Calculated properties

Calculations on a V_{Zn} center in inverse spinel SnZn2O4 (P4122, tetragonal) (4a site at x = 0, y = 0.22, z = 0, growth conditions giving the lowest defect formation energy) with r²SCAN with HSE06 band edges yield a formation energy with Fermi level at valence band top (charge +2) of 2.79 eV, a formation energy with Fermi level at valence band top (charge +1) of 3.47 eV, a formation energy with Fermi level at valence band top (charge -1) of 5.14 eV and a formation energy with Fermi level at valence band top (charge -2) of 6.63 eV.
With r2SCAN meta-GGA, we obtain for the (10-10) surface of Cu2GaAlO4 (P-3m1) (ending in CuO2 over GaAl) a filled surface states above valence top of 0.33 eV, an empty surface states below conduction bottom of 0.10 eV and a tensile surface stress averaged over directions of 2.1 N/m.
With r2SCAN meta-GGA, we obtain for the (011) surface of Na2TmWO4(PO4) (Ibca) (ending in Na over Tm, from the bulk band edges) (remark: 4f levels left out) an electron affinity of 1.05 eV.
Calculations on a V_{S} center in Ag5KS3 (P-62c, hexagonal) (6h site at (0.09, 0.87, 0.25), under the most favorable growth conditions for the defect) with r²SCAN with HSE06 band edges (remark: further charges may be stable) yield a formation energy with Fermi level in mid gap of 1.49 eV.
With HSE06 hybrid DFT, we obtain for interstitial Li in brookite TiO2 (Pbca) (remark: further charges may be stable) a transition level above valence band (+1/0) of 3.72 eV and a transition level below conduction band (+1/0) of 0.15 eV.
With HSE06 hybrid DFT, we obtain for the ordered MgSnAs0.5P1.5(11-1) surface (C2, monoclinic) (outermost layer MgSnP2, subsurface MgSnAsP, from the bulk band edges) an electron affinity of 3.72 eV.
Calculations on diffusion of interstitial Mn in β-Si3N4 (q = +2, unpaired electrons: 5) with RPA+ on HSE06's orbitals (remark: In this method r2SCAN's two structures are level within 0.03 eV, so they probably aren't its own minimum and saddle, and its own barrier may be higher; this method missed its lab check) yield a migration barrier (along [0 0 1]) of 0.00 eV.
With r²SCAN with HSE06 band edges, we obtain for a H_{i} center in ordered Ga0.5Al1.5O3 (P-1, triclinic) (at the chemical potential limit most favorable to the defect) a formation energy with Fermi level at valence band top (charge +1) of -1.85 eV and a formation energy with Fermi level at valence band top (charge -1) of 6.72 eV.
With r²SCAN+rVV10, we obtain for the (010) surface of Bi2AlSe2BrCl4 (P-1) (ending in half a plane of Br over Cl) a surface energy of 0.37 J/m².
Calculations on the (10-1) surface of Ag5BiO4 (P21/c) (ending in half a plane of Ag over O, O, Ag2Bi, Ag2O4, Ag2Bi, O, O and 4 Ag, from the bulk band edges) with r2SCAN meta-GGA yield an electron affinity of 3.23 eV.
With r2SCAN meta-GGA, we obtain for the Cu2LuO4(101) surface (I41/a, tetragonal) (outermost layer O, subsurface LuO and, on the other side, outermost layer O, subsurface O and 3 Cu) a mean surface energy of 1.60 J/m² and a mean tensile surface stress averaged over directions of 1.1 N/m.
With r²SCAN with HSE06 band edges, we obtain for a Ti_{Al} center in Al2Ca4Si2O11 (C2, monoclinic) (at the chemical potential limit most favorable to the defect) a formation energy with Fermi level in mid gap of -0.02 eV.